Computed values

Compound  Space group  Functional  Magnetic moment [μB per atom]
intermetallic Hf2Ti2Cu3  P6/mmm  r2SCAN meta-GGA  0.00